Computed values

formula & symmetry & functional & result \\
\hline
ZnCuIrMg & F$\bar{4}$3m & r2SCAN & number of electrons in occupied 5d states per Ir atom 8.7; DOS-weighted average of E − E$_{F}$ over occupied Ir 5d states -2.39 eV; number of electrons in occupied 3d states per Cu atom 9.8; DOS-weighted average of E − E$_{F}$ over occupied Cu 3d states -3.16 eV; number of electrons in occupied 3d states per Zn atom 10; DOS-weighted average of E − E$_{F}$ over occupied Zn 3d states -7.24 eV \\
CrGaCuO$_{4}$ & C222$_{1}$ & r2SCAN+U & number of electrons in occupied 3d states per Cr atom 4.1; centre of gravity of the occupied Cr 3d states with respect to the top of the valence band -2.23 eV; number of electrons in occupied 2p states per O atom 5.0; centre of gravity of the occupied O 2p states with respect to the top of the valence band -3.59 eV \\